Simulation summary

* low-density amorphous InGaZnO4 (5.53 g/cm³), Zn atom (neighbours O at 1.91, 1.99 and 2.06 Å; H at 1.63 Å; nearest metal Zn at 2.71 Å; 1.63 Å from the defect) at an O vacancy holding one H (charge -1; as H on metal; the missing O was bonded to 3 In and 1 Zn; nearest metals Zn at 2.1 Å, In at 2.3 Å, In at 2.5 Å, In at 2.5 Å and In at 2.8 Å): LAK on r²SCAN geometries (remark: such values missed their lab check; a learned potential made the glass; it may ionize in a larger cell; metals trap two of the electrons, and in HSE06 such forms are almost never as stable as charge +1) ⁶⁷Zn quadrupole coupling constant (C_Q) -21.9 MHz, quadrupolar asymmetry parameter ηQ 0.84
* vapor-phase ligand metathesis of ZrHCl3 with SiH4 giving ZrH2Cl2 and SiH3Cl: PBE0-D3(BJ)//ωB97X-D3(BJ) (remark: not checked against measurements; the saddle lies below the separated products) Δ‡H at 298 K (singlet PES, referenced to separated reactants) 84.7 kJ mol⁻¹
* amorphous phase of In-Ga-Zn-O with 2:1:2 cation stoichiometry, O atom (bonded to 2 In, 1 Ga and 1 Zn; 3.22 Å from the defect) at an O vacancy holding two H (charge 0; as two H on metals; the missing O was bonded to 3 In and 1 Zn; nearest metals In at 2.0 Å, Zn at 2.1 Å, In at 2.2 Å, In at 2.3 Å and Zn at 3.6 Å): LAK on r²SCAN geometries (remark: such values missed their lab check; a learned potential made the glass) NQCC C_Q for ¹⁷O 3.48 MHz
* bare (100) face of TiN, C atom (bonded to 2 H, N and C) of intact adsorbed HNEtMe, coverage 0.86 per nm²: r²SCAN+rVV10 C-H bond length (min) 1.09 angstrom, longest C–H bond length 1.10 angstrom, interatomic distance between bonded C and N atoms 1.48 angstrom, C–C bond length 1.52 angstrom, z coordinate relative to the highest non-hydrogen atom of the slab without adsorbate 3.0 angstrom
* zinc oxide (ZnO), Ni at the Zn position, charge 0, spin 1, about Cs symmetry, nucleus: Zn with 4 O at 1.97 to 1.98 Å, 3.28 Å from the atom with the most spin, mean of 2 alike: hybrid DFT (HSE06) (remark: rough, as it's sensitive to the k-mesh; the isotropic part lacks core polarization) principal component of A(⁶⁷Zn) with the smallest absolute value -0.70 MHz, ⁶⁷Zn HFC tensor eigenvalue of intermediate magnitude -1.07 MHz, ⁶⁷Zn HFC tensor eigenvalue of greatest magnitude -1.10 MHz
* gallium nitride (GaN), defect pair of Li at the Ga position and Si at the Ga position, charge +1, spin 1, about C1 symmetry: PBEsol on HSE06 geometries total net spin on gallium atoms 0.01 electrons, total net spin on lithium atoms 0.04 electrons, total net spin on nitrogen atoms 1.96 electrons, total net spin on silicon atoms 0.00 electrons
* gallium phosphide (GaP), Ga-on-P antisite defect, net spin 1 μB at charge -1 and 0 μB at charge -2: DD-r²SCAN (remark: such values missed their lab check) FWHM at 0 K of the luminescence from electron capture by a centre of charge -1 0.20 eV, emission bandwidth at 0 K for hole capture by a center of charge -2 0.17 eV
* antipolar Hf0.5Zr0.5O2 (orthorhombic, Pbca, No. 61) with cation-site occupancies of 6.25% La and 3.12% Ce and a compensating O-site vacancy fraction of 1.56%, stress-free, one quasi-random Zr15Hf14La2CeO63 cell: r²SCAN+rVV10 (remark: not checked against measurements) theoretical band gap (counting any defect levels) 2.41 eV
* c-indium oxide, defect pair of Mg at the In position and Mg at the In position, in its lowest form at each charge: hybrid DFT (HSE06) (remark: the pair may not be bound; not checked against measurements) E_f(strained) − E_f(unstrained) for q = -2 at EF = E_VBM, hydrostatic ΔV/V0 = -1.5% -107 meV, E_f(strained) − E_f(unstrained) for q = -2 at EF = E_VBM, hydrostatic ΔV/V0 = +1.5% 90 meV, ΔEf at -2% biaxial strain in the (001) plane, lowest-energy defect orientation, q = -2, EF = E_VBM -233 meV, ΔEf at +2% biaxial strain in the (001) plane, lowest-energy defect orientation, q = -2, EF = E_VBM 38 meV, strain-induced shift in formation energy for the lowest-energy defect orientation, uniaxial stress along [110], -1% strain, q = -2, EF = E_VBM -43 meV, strain-induced shift in formation energy for the lowest-energy defect orientation, uniaxial stress along [110], +1% strain, q = -2, EF = E_VBM 8 meV
* (101) surface of α-cristobalite SiO2 with 4.9 Q³ silanols/nm², band of the twist of CH2 bonded to C and O (the lower in wavenumber of 2 such; one mode per cell) at the reacting site after the step O-HfCl3* + glycol → O-HfCl2(OCH2CH2OH)* + HCl (earlier: HfCl4 binds at O-H and loses Cl as HCl), 1.6 nm² cell: DFT (PBEsol) (remark: not checked against measurements; another conformer than in r2SCAN+rVV10; the product may have lower forms; rough, from few k-points) infrared intensity per cell, sum of the two in-plane polarizations 5.4 km/mol
* non-crystalline In-Zn oxide of metal composition In:Zn = 2:1, O atom (neighbours Zn at 2.04 Å (which has 4 O), In at 2.12 Å (5 O), In at 2.31 Å (5 O); 2.66 Å from the defect) at interstitial H (charge -1; as H on metal; nearest metals In at 1.9 Å, In at 2.0 Å, In at 2.2 Å, In at 3.0 Å and Zn at 3.3 Å): DFT (r2SCAN) (remark: such values missed their lab check; a learned potential made the glass; usually not the lowest form at this charge; includes a lasting rearrangement of the glass) NQCC C_Q for ¹⁷O -3.41 MHz, quadrupolar asymmetry parameter ηQ 0.79
* acetylacetone (enol) adsorbed on a free monolayer of MoSe2, coverage 0.66 per nm², intact: HSE06-D3//r²SCAN+rVV10 (remark: not checked against measurements) E_ads (negative for stable adsorption) -0.71 eV
* surface reaction NH3* + I* ⟶ NH2* + HI* on the W(110) slab: optB88-vdW//rev-vdW-DF2 (remark: not checked against measurements) reaction energy with each species adsorbed separately 1.53 eV
* reaction IrCp(CO)2* + O* → Ir(CO)2* + cyclo[CH(O)CHCHCHCH]* on Ir(211) precovered with 7.7 O per nm², 1.82 nm² cell: harmonic transition-state theory on rev-vdW-DF2 (remark: this method missed its lab check on clean surfaces' barriers; an adsorbed state may be short-lived; a lower path, on which other bonds change too, may exist; only an estimate, as no saddle converged; may be too fast, as any rise to the separated fragments isn't counted) log10 of the forward rate constant in s⁻¹ at 200 °C, per site at unit coverages -12.7, log10 of the forward rate constant in s⁻¹ at 300 °C, per site at unit coverages -8.1, log10 of the forward rate constant in s⁻¹ at 400 °C, per site at unit coverages -4.9
* tungsten mononitride (WN) [Pm-3m, no. 221], La at the W position, rich limits set by the pure elements or spontaneous vacancies, ignoring other compounds: PBEsol on r²SCAN geometries (remark: not checked against measurements) defect formation energy of dissolved La, W-rich chemical potentials, bulk La reference 4.12 eV, defect formation energy of dissolved La, N-rich chemical potentials, bulk La reference 3.03 eV
* the reaction H2O2* → OOH* + H* on Rh(111) precovered with 1.9 (MeCp) per nm², 1.57 nm² cell: r²SCAN+rVV10//rev-vdW-DF2 (remark: the same calculation in rev-vdW-DF2 missed its lab check on clean surfaces' barriers; an adsorbed state may be short-lived; the slab's lower magnetic state isn't used) reverse reaction barrier with respect to separately adsorbed products 0.95 eV
* a 4-atom Pd cluster on hydroxylated monoclinic HfO2(-111), with 2.3 terminal OH and 2.3 bridging OH per nm², unreacted with the surface: rev-vdW-DF2 (remark: the same calculation in r2SCAN+rVV10 missed its lab check; may include a change of the surface itself) ΔE(upright or heaped − flat-lying) -0.49 eV
* gallium arsenide (GaAs), defect pair of an As-on-Ga antisite defect and B at the Ga position, charge +1, spin 1/2, about Cs symmetry, nucleus: As with 4 As at 2.49 to 2.65 Å, part of the defect, 2.65 Å from the atom with the most spin: r²SCAN on HSE06 geometries eQV_zz/h at the ⁷⁵As nucleus -18.0 MHz, net unpaired spin inside the atomic Voronoi polyhedron 0.061 electrons
* cubic diamond (Fd-3m) with 3.12% substitution of C by Ge (dopant density 5.5×10²¹ cm⁻³), periodic array of neutral dopants, at the undoped r2SCAN lattice, no spin-orbit coupling: DFT (r2SCAN) (remark: not checked against measurements) theoretical band gap Eg of the undoped host 4.331 eV, theoretical Eg between filled and empty bands (doped supercell, sampled k-points) 3.984 eV
* O vacancy near the interface of SiO2 on the (0001) and (000-1) faces of 4H-SiC, 3.1 Å into the amorphous SiO2 from interface 1, the Si face, (0001), of 4H-SiC against SiO2, total charge 0, reaction: Si-Si + NH3 → Si-NH2 + H-Si: hybrid DFT (HSE06) (remark: one path at one site in one model; the bonds that change differ from those named; an end point may not be fully relaxed; not checked against measurements) energy at the top of the minimum-energy path relative to the unreacted neutral site and isolated NH3 1.98 eV
* aluminum nitride (AlN), defect pair of Ca at the Al position and Mg at the Al position, in its lowest form at each charge: DFT (r2SCAN) (remark: the spin is unsure; not checked against measurements) lowest principal value of the defect elastic dipole, q = +1, Fermi energy at the valence-band maximum (expansion positive) 20.4 eV, elastic dipole P_mid (intermediate eigenvalue, positive for outward expansion of the crystal), charge +1, EF = VBM 22.6 eV, largest principal value of the elastic dipole tensor in charge state +1 with the Fermi level at the VBM (positive for lattice expansion) 23.5 eV
* 5-fold site on the GaF3(01-12) surface, reaction Ga(py)* + 3 F* → Ga vacancy + GaF3(py)(g) (py = pyridine) at a top Ga atom (originally bonded to 5 F), 2.01 nm² cell: HSE06-D3(BJ)//r²SCAN+rVV10 (remark: not checked against measurements) E_des of the etch product 4.59 eV
* BN [F-43m], Ir on B's site, with the pure elements as reservoirs: hybrid DFT (HSE06) (remark: a hybrid suits this metal reservoir poorly; not checked against measurements) defect formation energy of the -2 charge state for EF at the valence band edge 22.07 eV
* gaseous Fe(C11H5F6N3)(hfac)2 (C11H5F6N3 has SMILES FC(F)(F)c1cc(C(F)(F)F)nc(-c2ccccn2)n1), from the crystal with space group P21/c, 4 formula units per primitive cell: r²SCAN on an unrelaxed geometry taken from a crystal S = 1 state energy relative to S = 2 91 kJ mol⁻¹, S = 0 state energy relative to S = 2 113 kJ mol⁻¹